Nb4 O5 in P42/nmc, Fe atom occupying a Nb lattice site, 1/16 substitution by PBEsol (remark: doubtful) → substitution energy 2.79 eV